DFT (PBEsol) predicts that oxygen at the nitrogen position (O_N) (site 1 of 2) in β-Cr2N (substituted fraction x = 1/9) has an a-axis length of 4.721 Å, a c-axis lattice parameter of 4.361 Å, an average bond length at the dopant site (6 nearest neighbors) of 1.916 Å and a relative change in volume per atom of 0.130 %. Experimentally, MnB2 (P6/mmm) has a = 3.008 Å (C32). DFT (r2SCAN) predicts that AlB2-type MnB2 (space group P6/mmm) has an a-axis length of 3.008 Å and a c-axis lattice parameter of 3.024 Å. DFT (PBEsol) gives a (110) film of InTe (about 13 Å thick) an a-axis length of 4.347 Å, a unit-cell parameter b of 6.148 Å, an average nearest-neighbor distance ⟨dNN⟩ of 3.009 Å and a thickness t measured between outermost atomic centres of 11.04 Å. DFT (PBEsol) gives MgAs2O6 (space group P42/mnm) an a-axis length of 4.455 Å, a c-axis lattice parameter of 8.661 Å, a ρ_calc of 5.220 g/cm³, an average nearest-neighbor distance ⟨dNN⟩ of 1.867 Å and a separation of the closest pair of atoms of 1.849 Å. In experiments on AlAs (cubic, F-43m), the density is 3.76 g/cm³ (300 K). DFT (PBEsol) predicts that NiAs-type AlAs has an a-axis length of 3.743 Å, a c-axis lattice parameter of 5.954 Å, a ρ_calc of 4.684 g/cm³, an average nearest-neighbor distance ⟨dNN⟩ of 2.624 Å and a separation of the closest pair of atoms of 2.624 Å. r²SCAN+D3(BJ) predicts that mercury at the gallium position (Hg_Ga) (site 5 of 5) in trigonal AlGa5In2Se8 (space group P3m1) (substituted fraction x = 1/20) has an a-axis length of 3.830 Å, a c-axis lattice parameter of 32.42 Å, an average bond length at the dopant site (4 nearest neighbors) of 2.622 Å and a relative change in volume per atom of -0.144 %. DFT (PBEsol) predicts that Sc2InGaO6 (space group R3) has an a-axis length of 5.279 Å and a c-axis lattice parameter of 14.13 Å. Experimentally, Bi2Mg2Ba (P-3m1) has a = 4.86, c = 8.22 Å (Al2CaSi2 type, X-ray diffraction). DFT (r2SCAN) predicts that trigonal Bi2Mg2Ba (space group P-3m1) has an a-axis length of 4.877 Å and a c-axis lattice parameter of 8.295 Å. PBE+D3(BJ) gives trigonal SnTiS4 (space group P-3m1) (with -1.2% equibiaxial strain applied parallel to (0001)) an a-axis length of 3.488 Å and a c-axis lattice parameter of 11.45 Å. DFT (PBE) gives tetragonal RuCaBaO4 (space group I4mm) an a-axis length of 3.908 Å, a c-axis lattice parameter of 12.90 Å, a ρ_calc of 5.769 g/cm³, an average nearest-neighbor distance ⟨dNN⟩ of 2.139 Å and a mean nearest-neighbour (NN) distance of ruthenium for a coordination number of 6 of 2.004 Å. DFT (PBE) gives hexagonal Ba6N2SbBi (space group P-6m2) an a-axis length of 7.669 Å and a c-axis lattice parameter of 6.717 Å. DFT (PBEsol) gives orthorhombic GaAlPAs (space group Pmm2) an a-axis length of 3.932 Å, a unit-cell parameter b of 3.935 Å and a c-axis lattice parameter of 5.560 Å. DFT (PBEsol) gives Bi substituting for Zr in Zr2Ti3N5 (space group R-3m) (1 in 8) an a-axis length of 3.095 Å, a c-axis lattice parameter of 37.95 Å, an average bond length at the dopant site (6 nearest neighbors) of 2.362 Å and a relative change in volume per atom of 1.958 %. DFT (PBE) predicts that F substituting for O (5-fold site) in BaTiO3 (space group P4mm) (under -2.4% of biaxial strain in the (001) plane, 1 in 18) has an a-axis length of 3.900 Å, a c-axis lattice parameter of 4.253 Å, an average distance from the dopant atom to the nearest neighboring atom of 2.354 Å and a relative change in volume per atom of -5.255 %. r²SCAN+D3(BJ) gives antimony at the tungsten position (Sb_W) (next to 3 S, 2 Se and 1 Te) in monoclinic W5S4Se2Te4 (space group Cm) (with 20% antimony) an a-axis length of 19.89 Å, a unit-cell parameter b of 3.422 Å, a c-axis lattice parameter of 10.32 Å, an average bond length at the dopant site (6 nearest neighbors) of 2.768 Å and a relative change in volume per atom of 7.170 %. DFT (PBEsol) gives orthorhombic NiTiSi2 (space group Pmn21) an a-axis length of 3.784 Å, a unit-cell parameter b of 5.434 Å, a c-axis lattice parameter of 4.940 Å, a ρ_calc of 5.320 g/cm³, an average nearest-neighbor distance ⟨dNN⟩ of 2.399 Å and a separation of the closest pair of atoms of 2.344 Å.